DFT results

platinum (Fm-3m), free-standing (111) slab, 1.13 nm thick,, 5 atomic layers, 300 K, current along [10-1] / DFT (PBEsol) (remark: not checked against measurements) / ballistic electrical conductance per unit width with a rigid -0.2 eV shift of the Fermi level: 27.6 G₀/nm / ballistic electrical conductance per unit width with a rigid -0.1 eV shift of the Fermi level: 29.2 G₀/nm / ballistic electrical conductance per unit width with a rigid +0.1 eV shift of the Fermi level: 23.2 G₀/nm / ballistic electrical conductance per unit width with a rigid +0.2 eV shift of the Fermi level: 19.9 G₀/nm
amorphous indium gallium zinc oxide (In:Ga:Zn = 3:1:2 in atomic ratio) with interstitial hydrogen, charge +1, as a hydroxyl whose O is bonded to Zn at 2.14 Å, In at 2.15 Å, In at 2.56 Å, with the next O 1.79 Å from H / r2SCAN meta-GGA (remark: a learned potential made the glass; this method's wavenumbers just missed their lab check) / O-H stretching mode frequency (harmonic): 3448 cm⁻¹ / O–H bond distance: 0.979 angstrom / H Bader charge: 0.59 e
amorphous SiO2 with a surface OH density of 4.1 nm⁻², band of the Si-O stretch of OH bonded to Si (mixed with the motion of the slab's own bonds; the lower in wavenumber of 2 such; one mode per cell) at the reacting site after the step O-H* + SiMe3(NMe2) → O-SiMe2(NMe2)* + CH4, 1.5 nm² cell / DFT (PBEsol) (remark: not checked against measurements; one small patch, and a learned potential made the glass; the product may have lower forms; rough, from few k-points) / per-cell infrared absorption intensity summed over x and y in the surface plane: 160 km/mol
TiSi2 (Fddd), F trapped at a vacancy of Si, F next to 2 Ti and 1 Si / r2SCAN meta-GGA / d_min(F-Ti): 2.06 angstrom / d_min(F-Si): 2.66 angstrom / off-center displacement of F from the vacancy at the nearest ideal Si site: 0.50 angstrom
the reaction Ta(NH2)F2* + H* → Ta(NH2)F* + HF* on N-terminated ε-TaN(10-11) / optB88-vdW//rev-vdW-DF2 (remark: the same calculation in rev-vdW-DF2 missed its lab check; freeing the products takes more than this barrier; a reactant or product has no intact minimum) / E_act vs. separately adsorbed reactants: 2.76 eV
ZrCl4 adsorbate on hydroxylated rutile SnO2(110) with surface densities of 4.7 nm⁻² terminal OH and 4.7 nm⁻² bridging OH, coverage 0.78 per nm², intact / r2SCAN+rVV10 / minimum Zr-O distance between adsorbate Zr and surface O: 2.22 angstrom / closest H···Cl hydrogen-bonding contact, surface O-H as donor: 2.04 angstrom / largest Zr-Cl bond length change upon adsorption: 0.209 angstrom
beta-silicon nitride, H_i–C_Si complex, charge -1, Cs symmetry / r2SCAN meta-GGA (remark: the defect has a further local mode, which wasn't calculated) / C–H bond length at the defect: 1.092 angstrom / net spin magnetic moment: 0 μ_B
the gas-phase reaction VCl3(NHtBu) → VCl3 + NHtBu / PBE0-D3(BJ) (remark: not checked against measurements) / reaction enthalpy for bond cleavage at 298 K: 275.7 kJ/mol / reaction entropy ΔS_r (298 K, 1 bar): 188 J/(mol K)
single adatom of Cu on the Ru(0001) substrate capped with one pseudomorphic Re layer / DFT (PBEsol) (remark: the same calculation in r2SCAN+rVV10 missed its lab check on metal adatoms; the added element's arrangement is assumed) / E_ad, free-atom reference (negative for exothermic adsorption): -3.847 eV
pristine RuAl (110) facet, surface Al atom (bonded to 6 Ru and 4 Al, and to Ga of the adsorbate; 0.1 Å below the adsorbate-free surface's top heavy atom; one of 2 alike) beside reacted GaEt3 (split into C2H5Ga (on Al and Ru) and 2 × C2H5 (on Ru)), coverage 1.00 per nm² / RPBE ΔSCF on r2SCAN+rVV10 geometries (remark: its lab check passed, but had no case like this; its calibration, in a metal, may not carry over; other products may be lower) / Fermi-referenced Al 2p3/2 XPS binding energy calibrated to a single measured peak: 72.40 eV
freestanding (110)-oriented monoclinic Hf0.5Zr0.5O2 (P21/c) thin film with a thickness of 8 cation layers, Hf and Zr in alternate planes, with 3 × (O replaced by NH) on each face per 38 Å² cell / r2SCAN+rVV10 (remark: not checked against measurements) / mean QTAIM charge of the cations in cation plane 1 from the surface (top and bottom averaged): 2.50 e / mean QTAIM charge of the cations in cation plane 2 from the surface (top and bottom averaged): 2.59 e / mean QTAIM charge of the cations in cation plane 3 from the surface (top and bottom averaged): 2.65 e / mean QTAIM charge of the cations in cation plane 4 from the surface (top and bottom averaged): 2.66 e
hcp Ru(0001) capped with ThSi2-type LaSi2(100), listed from the bottom up, matched at 30:3 surface cells, strained by up to 1.5%, each crystal's close-packed rows turned from the last one's by 26° / DFT (PBEsol) (remark: the same calculation in r2SCAN missed its lab check; an idealized interface) / adhesion work of LaSi2 atop Ru: 3.14 J/m²